BeMg$_{4}$S$_{4}$Te [R3m, No. 160] by DFT-HSE06 → calculated band gap E$_{g}$ 1.94 eV